Calculated properties

r2SCAN+rVV10 shifted to the HSE06 gap run on Cs3ScNp2Te6 (space group C2/m) finished: refractive index at 589 nm (perpendicular to the ab plane) = 2.61, refractive index at 589 nm (along a) = 3.21, refractive index at 589 nm (along b) = 3.53
DFT (r2SCAN) run on Ag3Zn7Ga (space group P3m1) finished: volume = 16.1 Å³/atom
DFT (r2SCAN) run on hexagonal In3PdY3Ge2 (space group P-62m, #189) finished: mean Bader charge (Y) = 1.60 e, mean Bader charge (Pd) = -1.24 e, mean Bader charge (In) = -0.16 e, mean Bader charge (Ge) = -1.55 e
DFT (r2SCAN) run on tetragonal ZnRu2Nb (space group P4/mmm, #123) finished: wavelength (dip in reflectance) = 440 nm, reflectance (dip in reflectance) = 61 %
DFT (r2SCAN) run on monoclinic Cr2Ta4Ge3C3 (space group C2/c, #15) finished: magnetic moment = 0.00 μB/atom
r2SCAN+rVV10 run on rhombohedral Al2SrAs2 (space group R-3m, #166) finished: electron effective mass = 0.34 m_e
DFT (r2SCAN) run on monoclinic ScErO2Te (space group P21/m, #11) finished: electrons per atom (filled shells, Er 5d) = 1.5, band centre from the valence band top (filled shells, Er 5d) = -4.54 eV, electrons per atom (filled shells, Sc 3d) = 1.3, band centre from the valence band top (filled shells, Sc 3d) = -4.44 eV, electrons per atom (filled shells, O 2p) = 4.9, band centre from the valence band top (filled shells, O 2p) = -4.76 eV
DFT (r2SCAN) run on tetragonal VNbGe2Sb2 (space group P4mm, #99) finished: nearest neighbours (Ge–Ge) = 2.60 Å, nearest neighbours (V–Ge) = 2.65 Å, nearest neighbours (Nb–Ge) = 2.74 Å, nearest neighbours (V–Sb) = 2.81 Å, nearest neighbours (Nb–Sb) = 2.87 Å
DFT (r2SCAN) run on orthorhombic AlNaSeS (space group I212121, #24) finished: volume = 24.2 Å³/atom
r2SCAN+U run on Ca3Mn2W2O12 (space group P1) finished: nearest neighbours (W–O) = 1.84 Å, nearest neighbours (Mn–O) = 1.89 Å, nearest neighbours (Ca–O) = 2.33 Å
DFT (r2SCAN) run on monoclinic Al4Zn5Ag (space group C2/m, #12) finished: formation energy = 0.03 eV/atom
DFT (r2SCAN) run on TiTa3Mn8 (space group P3m1) finished: states at the Fermi level = 0.74 per eV per atom
DFT (r2SCAN) run on orthorhombic InScY3 (space group Cmcm, #63) finished: electrons outside the atoms per formula unit = 0.20
r2SCAN+rVV10 run on monoclinic InCs5Cl6 (space group C2/m, #12) finished: mean Bader basin volume (Cs) = 39.5 Å³, mean Bader basin volume (In) = 34.1 Å³, mean Bader basin volume (Cl) = 38.4 Å³
DFT (r2SCAN) run on hexagonal Zn6ZrSc2 (space group P6/mmm, #191) finished: states at the Fermi level = 0.54 per eV per atom
r2SCAN+rVV10 run on orthorhombic Bi2Cs8S (space group Immm, #71) finished: formation energy = -0.72 eV/atom
r2SCAN+U run on trigonal Np2NiK3O9 (space group P3m1, #156) finished: formation energy = -2.37 eV/atom
r2SCAN+rVV10 run on monoclinic C10H12I8N2Te (space group C2/c, #15) finished: electrons per atom (filled shells, C 2p) = 2.6, band centre from the valence band top (filled shells, C 2p) = -5.55 eV, electrons per atom (filled shells, H 1s) = 0.6, band centre from the valence band top (filled shells, H 1s) = -6.61 eV, electrons per atom (filled shells, N 2p) = 2.8, band centre from the valence band top (filled shells, N 2p) = -7.00 eV
DFT (r2SCAN) run on NiPtZn (space group C2/m) finished: mean Bader basin volume (Ni) = 11.0 Å³, mean Bader basin volume (Pt) = 17.8 Å³, mean Bader basin volume (Zn) = 10.3 Å³
DFT (r2SCAN) run on monoclinic Mg3Ca7 (space group C2/m, #12) finished: reflectance (450 nm) = 60 %, reflectance (550 nm) = 72 %, reflectance (633 nm) = 75 %, reflectance (650 nm) = 75 %
DFT (r2SCAN) run on tetragonal Zn2NF (space group I-42d, #122) finished: electrons per atom (filled shells, Zn 3d) = 10, band centre from the valence band top (filled shells, Zn 3d) = -5.24 eV, electrons per atom (filled shells, N 2p) = 4.9, band centre from the valence band top (filled shells, N 2p) = -2.15 eV, electrons per atom (filled shells, F 2p) = 5.8, band centre from the valence band top (filled shells, F 2p) = -5.06 eV
DFT (r2SCAN) run on tetragonal GaCoLa2C (space group P4/mmm, #123) finished: mean Bader basin volume (La) = 23.0 Å³, mean Bader basin volume (Co) = 17.6 Å³, mean Bader basin volume (Ga) = 29.6 Å³, mean Bader basin volume (C) = 14.0 Å³
DFT (r2SCAN) run on monoclinic Re2Y3O10 (space group C2/m, #12) finished: electron density of states mass = 5.4 m_e, effective density of conduction states at 300 K = 3.2e+20 per cm³, distance to the next conduction band of its spin = 0.27 eV, hole mass = 7.3 m_e, hole density of states mass = 5.1 m_e, effective density of valence states at 300 K = 2.9e+20 per cm³
DFT (r2SCAN) run on monoclinic Pt6RhMo2 (space group C2/m, #12) finished: shear modulus = 123 GPa, Young's modulus = 323 GPa, Poisson ratio = 0.31, density = 18 g/cm³, hydrostatic bulk modulus = 286 GPa, universal anisotropy index = 0.49
DFT (r2SCAN) run on LaAu2Sn (space group P63/mmc) finished: shear modulus = 24.9 GPa, Young's modulus = 68.1 GPa, Poisson ratio = 0.37, density = 11.2 g/cm³, hydrostatic bulk modulus = 83.3 GPa, universal anisotropy index = 0.36
r2SCAN+U run on monoclinic Na3FeAsO7B (space group P21/m, #11) finished: mean Bader basin volume (Na) = 8.7 Å³, mean Bader basin volume (Fe) = 7.9 Å³, mean Bader basin volume (B) = 1.8 Å³, mean Bader basin volume (As) = 7.7 Å³, mean Bader basin volume (O) = 16.5 Å³
DFT (r2SCAN) run on Ni16Ta6Si7 G phase finished: mean Bader basin volume (Ta) = 14.1 Å³, mean Bader basin volume (Ni) = 11.6 Å³, mean Bader basin volume (Si) = 10.8 Å³
r2SCAN+rVV10 run on triclinic C26H18Br2Cl2CuN4O6S2 (space group P-1, #2) finished: site moments (Cu) = 0.62 μB
r2SCAN+rVV10 run on monoclinic YKCs2Cl6 (space group P21/c, #14) finished: electron effective mass = 2.80 m_e
DFT (r2SCAN) run on tetragonal Pr5B2C5 (space group P4/ncc, #130) finished: resistivity times mean free path along worst axis = 53.3 ×10⁻¹⁶ Ω m²
DFT (r2SCAN) run on monoclinic CdAsO2F (space group P21/m, #11) finished: electrons per atom (filled shells, O 2p) = 5.0, band centre from the valence band top (filled shells, O 2p) = -3.61 eV, electrons per atom (filled shells, F 2p) = 5.8, band centre from the valence band top (filled shells, F 2p) = -3.45 eV
DFT (r2SCAN) run on triclinic Ag3MgAs2O8 (space group P1, #1) finished: hole mass (at 15° from the normal to the ac plane) = 4.3 m_e, hole mass (at 8° from the normal to the ab plane) = 11 m_e, hole mass (at 15° from a) = 25 m_e